{"compound": "Ga5Sn", "space_group": "Immm, No. 71", "method": "r2SCAN meta-GGA", "mean atomic volume [Å^3/atom]": 20}
{"compound": "Au4Ba5Zn", "space_group": "P4/mmm, No. 123", "method": "r2SCAN meta-GGA", "mean atomic volume [Å^3/atom]": 32}
{"compound": "Sr4BiTe3", "space_group": "Pm-3m", "method": "r2SCAN+rVV10", "mean atomic volume [Å^3/atom]": 38}
{"compound": "BrCl5Rb2Sn", "space_group": "I4mm, No. 107", "method": "r2SCAN+rVV10", "mean atomic volume [Å^3/atom]": 29}
{"compound": "ScW", "space_group": "P4/nmm, No. 129", "method": "r2SCAN meta-GGA", "mean atomic volume [Å^3/atom]": 20}
{"compound": "Br6HfInTl", "space_group": "P-31c, No. 163", "method": "r2SCAN+rVV10", "mean atomic volume [Å^3/atom]": 36}
{"compound": "C30H24CoN4O14", "space_group": "P-1, No. 2", "method": "r2SCAN+rVV10", "mean atomic volume [Å^3/atom]": 9}
{"compound": "Cl9FrW3", "space_group": "P-3, No. 147", "method": "r2SCAN+U+rVV10", "mean atomic volume [Å^3/atom]": 25}